Simulation summary

1. amorphous InGaZnO4 (cooled at 270 K/ps), In atom (neighbours O at 2.06, 2.07, 2.28, 2.29 and 2.40 Å; nearest metal Ga at 3.21 Å; 1.85 Å from the defect) at an O vacancy (charge +2; the missing O was bonded to 1 In, 1 Ga and 1 Zn; nearest metals In at 1.9 Å, Zn at 2.0 Å, Ga at 2.5 Å, Ga at 3.1 Å and Ga at 3.3 Å): r²SCAN ΔSCF (remark: not checked against measurements; a learned potential made the glass; without the cell's charged background, about 0.2 eV higher per unit of positive charge) core-level In 3d binding-energy shift (relative to its element's mean in the defect-free film) 0.35 eV